Crystal, System, Functional, Remark, Work function of the uncoated surface [eV]
pristine Cu(111), "ordered monolayer of the alkyne C12H5F17 (R-C≡CH → RCC* + ½ H2, R = 1H,1H,2H,2H-perfluorodecyl), 2.6 × 10¹⁴ molecules/cm², 1 per cell", optB88-vdW on rev-vdW-DF2 geometries, not checked against measurements; noisy by about 0.05 eV, 5.09